Simulation summary

| Crystal | Theory | Radius of the largest empty sphere, measured to the nearest atom center [Å] |
|---|---|---|
| the Σ17 (530)[001] symmetric tilt grain boundary in bcc W | r2SCAN | 2.07 |